First-principles data

organosilicate glass (SiCOH) with CH3/Si = 1/3 (Si$_{30}$C$_{10}$O$_{55}$H$_{30}$ model), reaction Si-O + H2S → Si-SH + H-O of one molecule with one Si-O bond, at one 1.62 Å bond picked as typical, with the attacked Si bonded to 4 O, and the leaving O to 2 Si at an angle of 137° to the bond by transition-state theory on r2SCAN+rVV10 (remark: not checked against measurements; the glass is a bond-switching model; may be several orders of magnitude too high; rough, as the saddle's unstable mode wasn't resolved; the attacked bond doesn't fully break; no tunnelling or back reaction) => log10 of the first-order rate constant in s⁻¹ at 25 °C for a molecule adjacent to the bond -20.3, log10 of the rate in s⁻¹, normalized per bond, at the equilibrium gas loading for 1 bar and 25 °C -27.6
wurtzite AlN (space group P6$_{3}$mc, hexagonal), substitutional sulfur on the nitrogen site complexed with a nitrogen interstitial, in its lowest form at each charge by DFT-r2SCAN (remark: the pair may not be bound; not checked against measurements) => (+1/0) CTL above the VBM 0.98 eV, pressure coefficient of the (+1/0) transition level relative to the valence band maximum 5 meV/GPa, d[E$_{C}$ − ε(+1/0)]/dP 37 meV/GPa
cyclic surface species cyclo[CH$_{2}$CH$_{2}$CH$_{2}$CH$_{2}$CH$_{2}$] on the mixed cobalt/silicon-terminated CoSi$_{2}$(110) face by RPBE//rev-vdW-DF2 (remark: the same calculation in rev-vdW-DF2 missed its lab check) => binding energy to the surface (negative if bound) 0.21 eV, ΔE$_{form}$ (ref. CH$_{4}$(g) and H$_{2}$(g)) 4.32 eV
GB diffusion of Ge in the Σ5 (310)[001] symmetric tilt GB of fcc Au by RPBE (remark: the same calculation in r2SCAN missed its lab check) => vacancy-mediated migration barrier of substitutional Ge on Au sites along [001], as an Ge–vacancy pair 0.45 eV, vacancy-mediated migration barrier of substitutional Ge on Au sites along [1$\bar{3}$0], as an Ge–vacancy pair 0.45 eV, migration energy of the Ge interstitial or interstitialcy along [001] 0.39 eV, migration energy of the Ge interstitial or interstitialcy along [1$\bar{3}$0] 0.74 eV
surface step Al(C$_{2}$H$_{5}$)$_{3}$(ads) → Al(C$_{2}$H$_{5}$)$_{2}$(ads) + C$_{2}$H$_{5}$(ads) on Al/Rh-terminated RhAl(110) with a preadsorbed F coverage of 9.9 nm⁻², 1.01 nm² cell by RPBE//rev-vdW-DF2 (remark: the surface itself rearranges; the layer rearranges into a lower form than its reference; it may split as it lands; the layer has a lower arrangement that the search missed; counts from the reactant's rearranged layer; the top may be too high, as its layer is in a higher form than the reactant's; the search may have missed a lower arrangement of the layer; may include a further rebuilding of the surface) => forward activation barrier from the adsorbed reactant 0.10 eV
the reaction CH3CH* → CH3* + CH* on Al/Ru-terminated RuAl(110) by harmonic transition-state theory on optB88-vdW//rev-vdW-DF2 (remark: the same calculation in rev-vdW-DF2 missed its lab check on barriers) => log10 k$_{f}$(200 °C) in s⁻¹ 3.6, log10 k$_{f}$(300 °C) in s⁻¹ 5.4, log10 k$_{f}$(400 °C) in s⁻¹ 6.7, log10(k$_{rev}$/s⁻¹) at 300 °C, per site at unit coverages 2.0
the reaction Rh(hfac)(CO)2* → Rh(hfac)(CO)* + CO* on Rh(211) precovered with 10.1 H per nm², 1.78 nm² cell, hfac: hexafluoroacetylacetonate by harmonic transition-state theory on RPBE//rev-vdW-DF2 (remark: may be too fast, as any rise to the separated fragments isn't counted) => log10 of the reactive sticking coefficient at 300 °C, neglecting site blocking by the layer -8.3
reaction Ir(EtCp)(chd)* → Ir(EtCp)* + chd* on Ir(111) precovered with 5.6 CO per nm², 1.61 nm² cell, chd: 1,3-cyclohexadiene by optB88-vdW//rev-vdW-DF2 (remark: the same calculation in rev-vdW-DF2 missed its lab check on clean surfaces' barriers; the barrier may be too high, as the path starts above the reactants' lowest state; DFT didn't follow the whole path) => forward activation barrier from the adsorbed reactant 1.35 eV